r2SCAN run on SrPtAl₃ [I4mm, no. 107] finished: volume = 20.8 Å³ per atom